compound & method & log10 of the free hole concentration p in cm⁻³ & acceptor ionization energy [eV] & log₁₀ of the charge carried by compensating defects in e per cm³ & supersaturation in energy terms [eV] \\
\hline
GaSe doped to 10^20 cm⁻³ with zinc and grown at 600 °C with the anion chemical potential a fraction 0.8 of the way from the anion-poor to the anion-rich limit & VASP (PBEsol with hybrid band edges) & 15.58 & 0.239 & 19.5 & 0.585 \\